When monoclinic Pb₂WO₅ (P2₁/c) is calculated with r2SCAN+rVV10, the magnetic moment is 0.0 μB per atom.